Calculated properties

[r2SCAN ΔSCF on r2SCAN+rVV10 geometries] bare (001) surface of monoclinic HfO2, surface Hf atom (bonded to 5 O, and to Cl of the adsorbate; 0.9 Å below the adsorbate-free surface's top heavy atom; one of 2 alike) beside intact adsorbed AlCl3, coverage 0.95 per nm² (remark: its lab check passed, but had no case like this; the surface is metastable, as it has a lower form; its calibration, in a metal, may not carry over; at best metastable, as a reacted form is lower; less sure for a transition metal in a compound): Hf 4f7/2 core ionization energy (relative to the vacuum level of the surface with no adsorbate, calibrated using one experimental peak) = 22.27 eV